First-principles data

Compound  Space group  expt.  Method  Result
trigonal V₂Mn₄Al₃  P3̄m1  -  r²SCAN+DMFT at 600 K with a fixed double counting  magnetic ions' share of the states at the poorer edge of the gap by DMFT, taken as 0 if there is no gap or a wide band sets it 0.00 %
CoP  Pnma  formation enthalpy = -35 kcal/mol (298 K)  DFT (r2SCAN)  formation energy -0.50 eV/atom
cubic La₂Rh₆B  Fm3̄m  -  DFT (r2SCAN)  calculated band gap 0.00 eV
tetragonal NaCd₂InTe₄  I4̄2m  -  r²SCAN+rVV10  shear modulus 9 GPa; Young's modulus 24 GPa